Computed values

DD-RSH-CAM gives Si on Al's site in Ga7AlAs8 (F-43m) (an ordered alloy) (remark: this method missed its lab check) a most positive stable charge of 1 e and a lowest stable net charge of 0.00 e. hybrid DFT (HSE06) gives Ca on Zr's site next to interstitial H in monoclinic ZrO2 (P21/c) (in its lowest form at each charge) (remark: not checked against measurements) an algebraically smallest eigenvalue of Pij, the elastic dipole tensor, in the -1 charge state with EF at the valence-band edge (positive if the crystal expands) of 5.2 eV, a median eigenvalue of Pij for q = -1 and EF = Ev (positive = lattice expansion) of 7.7 eV and a P_max(q = -1, EF = E_VBM), largest eigenvalue of the elastic dipole tensor (positive = expansion) of 16.1 eV. DFT (PBEsol) predicts that W30Si45C25 in the amorphous state (generated by melt quenching) (remark: some light atoms bonded to each other; a learned potential made the glass) has a mass density ρ of 9.01 g cm⁻³. HSE06+D3(BJ) predicts that a regular aluminum–oxygen bond near the interface of amorphous Al2O3 on SnO(001) (0.4 Å into the amorphous Al2O3 from interface 1, total charge 0, reaction: Al-O + HF → Al-F + H-O) (remark: one path at one site in one model; the bonds that change differ from those named; an end point may not be fully relaxed; may include a change elsewhere in the stack; not checked against measurements) has a final-state energy, EFS, with the bare neutral site and HF in the gas phase as the energy zero of -1.03 eV. DFT (r2SCAN) gives Mg at the symmetric [1-210] tilt grain boundary with (20-21) boundary plane in hcp Ru (areal solute density 1/0.72 nm⁻²) (remark: this method missed its lab check) a minimum segregation energy over all sites, relative to a substitutional site in bulk Ru (negative if bound) of -0.99 eV. DFT (r2SCAN) gives an O atom (bonded to 1 In and 2 Zn; to 2 In and 2 Zn without the defect; 3.21 Å from the defect) at interstitial H (charge -1; as H on metal; nearest metals Zn at 1.6 Å, Zn at 1.9 Å, In at 2.2 Å, Zn at 3.0 Å and In at 3.4 Å) in In-Zn-O in the amorphous phase (In:Zn at. ratio 1:2) (remark: such values missed their lab check; a learned potential made the glass; usually not the lowest form at this charge) a ¹⁷O quadrupole coupling constant (C_Q) of 4.36 MHz and an electric-field-gradient (EFG) asymmetry η of 0.38. BEEF-vdW on rev-vdW-DF2 geometries predicts that an ordered monolayer of the aminosilane C8H21NSi (O-H* + R-SiMe2(NMe2) → O-SiMe2R* + HNMe2, R = butyl) on α-quartz SiO2(10-10) with 7.6 vicinal silanols per nm² (Γ = 2.55 molecules nm⁻², 2/cell) (remark: not checked against measurements) has a reaction energy per molecule relative to the uncoated surface and gas-phase molecules (negative = favorable) of -0.89 eV. RPBE//rev-vdW-DF2 gives an adlayer of atomic O on Al/Cu-terminated θ-CuAl2(101) (supercell area of 1.41 nm²) (remark: not checked against measurements; the surface itself rearranges; the thin slab's top layer has slid) an average formation energy per adsorbate with respect to O2 gas, 12.8 adsorbates/nm² of -3.78 eV. r²SCAN-D4/SMD//B3LYP-D4 gives aqueous-phase rupture of the Si–O linkage in Si(OSiH3)(OH)F-OSiH3, a cluster mimicking SiO2, by a pair of HF molecules (3 additional explicit water molecules, 1 M preassociated etchant, associative pathway) (remark: this method missed its lab check; the change with temperature is unreliable) a common logarithm of the transition-state theory (TST) rate per bond per second with 1 molar pre-associated etchant at 80 °C of 4.7. RPBE//rev-vdW-DF2 gives Rh(CH2CHCH2)3(ads) → Rh(CH2CHCH2)2(ads) + CH2CHCH2(ads) on O-covered Rh(211), initial O coverage 7.9 atoms nm⁻² (supercell area of 1.78 nm²) (remark: the reactant is unbound in this method, so this means little) a barrier height from the adsorbed reactant to the transition state of 0.26 eV. PBE0-D3(BJ)/SMD//B3LYP-D4 gives HF/H3PO4 attack on the Si–N bond of Si(OSiH3)2(NH2)–NHSiH3 (SiON cluster model) in water (3 additional explicit water molecules, 1 M preassociated etchant, associative pathway) (remark: this method missed its lab check; in ωB97M-V/SMD it lies below a neighboring minimum, so is no barrier from that side) a Gibbs energy of the sixth transition state relative to the separated reactants, H transfer, 25 °C of -38.9 kJ/mol. optB86b-vdW on r²SCAN geometries gives Cd migration by the vacancy mechanism in Mo (Im-3m) (on Mo's site, paired with a vacancy of Mo) (remark: not checked against measurements) an Em (3D) of 1.32 eV, an energy of the highest solute–vacancy exchange transition state above the lowest-energy solute–vacancy pair of 0.44 eV and a binding energy of the solute–vacancy pair (positive values mean binding) of 0.48 eV. ωB97M-V//r²SCAN+rVV10 predicts that the reaction O-H* + WF6 → O-WF5* + HF (first ligand exchange) on AlN(10-10) with OH on every surface Al and H on every surface N, one per atom (0.93 nm² supercell) (remark: not checked against measurements) has a reaction energy ΔE, separated reactants → separated products of -0.53 eV, an energy change from separated reactants to products still adsorbed on the surface of -1.20 eV and a desorption energy of the gaseous product of 0.67 eV. DD-PBE0 on HSE06 geometries gives Fe at the Hf position in hafnon (hafnium orthosilicate) (charge -2, spin 2, about D2d symmetry, nucleus: Si with 4 O at 1.60 to 1.64 Å, 3.6 Å from the atom with the most spin, mean of 4 alike) (remark: the isotropic part lacks core polarization) an A_iso(²⁹Si) of -2.47 MHz and a b(²⁹Si) (A∥ = a + 2b) of -0.45 MHz. PBEsol on HSE06 geometries predicts that S on As's site next to a vacancy of Ga in zinc-blende GaAs (F-43m) (charge -1, spin 1/2, about Cs symmetry, nucleus: As with 4 Ga at 2.45 to 2.47 Å, 4.17 Å from the atom with the most spin, mean of 2 alike) (remark: rough, as it's sensitive to the k-mesh) has a ⁷⁵As NQCC of 10.3 MHz. r²SCAN with semicore states gives an In atom (bonded to 6 O at 2.13 to 2.27 Å) in amorphous In-Zn oxide (In:Zn = 2:1) (defect-free, quenched sample 6) (remark: such values missed their lab check, which had only other elements; a learned potential made the glass) a nuclear quadrupole interaction constant C_Q(¹¹⁵In) of 144 MHz.